First-principles data

Calculations on the gas-phase dissociative ionization e⁻ + Zn(SiMe3) → Zn⁺ + SiMe3 + 2 e⁻ with ωB97M-V//ωB97X-D3(BJ) (remark: not checked against measurements) yield a 0 K thermochemical limit for the reaction of 10.03 eV.
With DFT (LDA), we obtain for Hf-alloyed SrTiO₃ perovskite with 1 Hf on the Ti sublattice per 4 formula units ((110) layer biaxially strained by +2%, P1 space group, pseudocubic a axis no longer than b) (remark: not checked against measurements; for one orientation of the dopants; omits the quantum motion that keeps real SrTiO3 non-polar; includes local shifts around the defects) a mean Ti polar displacement along the a axis of 0.036 Å, a mean polar off-centring of titanium along the b axis of 0.048 Å and a c component of the average Ti polar displacement of 0.095 Å.
Calculations on the reaction Si-O + NH3 → Si-NH2 + H-O of one molecule with one Si-O bond in B- and P-doped silica glass with B:P:Si = 3:2:14 (simulated as Si₂₈B₆P₄O₇₅) (one 1.66 Å bond chosen for a low-energy saddle point, first coordination shell 4 O around the attacked Si and 1 P + 1 Si around the leaving O, whose bond angle is 123°) with r2SCAN on r2SCAN+rVV10 geometries (remark: barely checked against measurements; the glass is a bond-switching model; other bonds change too; probably about 0.2 eV too low, to judge by coupled cluster on molecules; includes a lasting rearrangement of the glass) yield an energy of the transition state with respect to the separated reactants (free molecule and glass) of 0.44 eV.
With r2SCAN on r2SCAN+rVV10 geometries, we obtain for a Hf atom (bonded to 4 O, and to O of the surface) of intact adsorbed Hf(OMe)4 on dried amorphous SiO2, with strained, exposed Si and 1.4 free OH per nm² (coverage 0.69 per nm²) (remark: one small patch, and a learned potential made the glass; the surface is metastable, as it has a lower form; at best metastable, as a reacted form is lower) a ground-state Bader charge of Hf of 2.58 e, an atoms-in-molecules (AIM) charge on Hf with the core vacancy present and its charge counted of 2.71 e and a Bader electron gain ΔN of the adsorbate in response to core ionization (overestimates the transferred charge) of 0.22.
With scalar-relativistic r2SCAN, we obtain for an isolated neutral Se–Ba atom pair (lowest state found, E(AB) − E(A) − E(B)) (remark: not checked against measurements) a two-body interaction energy at 1.3 Å separation of 73.06 eV, a two-body interaction energy at 1.4 Å separation of 49.61 eV, a two-body interaction energy at 1.5 Å separation of 33.53 eV, a two-body interaction energy at 1.6 Å separation of 22.04 eV, a two-body interaction energy at 1.8 Å separation of 8.241 eV and a two-body interaction energy at 2 Å separation of 1.090 eV.
With scalar-relativistic PBE0, we obtain for an isolated neutral Co–Ta atom pair (lowest state found, E(AB) − E(A) − E(B)) (remark: not checked against measurements) a two-body interaction energy at 0.3 Å separation of 10736.8 eV, a two-body interaction energy at 0.35 Å separation of 7096.0 eV, a two-body interaction energy at 0.4 Å separation of 4780.7 eV, a two-body interaction energy at 0.45 Å separation of 3318.9 eV, a two-body interaction energy at 0.5 Å separation of 2369.7 eV and a two-body interaction energy at 0.6 Å separation of 1269.4 eV.
With harmonic transition-state theory on rev-vdW-DF2, we obtain for the reaction Ir(acac)3* → Ir(CH3C(O)CC(CH3)O)(acac)2* + H* on Ir(111) precovered with 23.6 B per nm² (1.61 nm² cell, acac: acetylacetonate) (remark: this method missed its lab check on clean surfaces' barriers; the surface itself rearranges; the layer rearranges into a higher form than its reference, and a lower one may exist; the search may have missed a lower arrangement of the layer) a log10 of the reverse rate coefficient in s⁻¹ per surface site at 300 °C, for unit coverages of the reacting species of -26.2.
Calculations on a 5-atom Ni cluster on bare MgO(100) (lowest form found, unreacted with the surface) with rev-vdW-DF2 (remark: the same calculation in r2SCAN+rVV10 missed its lab check) yield an Eb = [n E_adatom/slab − E_cluster/slab − (n − 1) E_slab]/n of 1.30 eV, an energy to remove one atom from the cluster as an isolated adatom of 2.29 eV, a ΔE per atom relative to bulk metal of 1.77 eV and a fragmentation energy, N → 3 + 2 atoms, both fragments adsorbed of 2.53 eV.